Computed values

Compound & Case & Functional & Remark & Result \\
\hline
dissociation of adsorbed CH$_3$N(C)CHCN(CH$_2$)CH$_3$ into adsorbed CH$_3$N(C)CHCN(CH)CH$_3$ and H on Co(0001) & - & rev-vdW-DF2 & this method missed its lab check & activation energy from the adsorbed reactant 0.44 eV \\
amorphous SiO$_2$ with 4.1×10¹⁴ OH/cm² & methoxo(methyl)bis(methylcyclopentadienyl)hafnium adsorbed on a full inhibitor layer of bis(dimethylamino)dimethylsilane (bound by SiMe2(NMe2)2 + H* → SiC4H12N* + C2H7N; 2.1 per nm²), 1.45 nm² cell & transition-state theory on r2SCAN+rVV10 & not checked against measurements; one patch of a glass that a learned potential made; the slab has a lower form; with estimated vibrations & molecular desorption activation energy from the local Arrhenius slope at 250 °C 0.80 eV; log10 of the prefactor of molecular desorption in s⁻¹ at 250 °C 18.8; 150 °C rate constant for desorption as the intact molecule, as log10(k/s⁻¹) 9.2; 250 °C rate constant for desorption as the intact molecule, as log10(k/s⁻¹) 11.0; 350 °C rate constant for desorption as the intact molecule, as log10(k/s⁻¹) 12.3 \\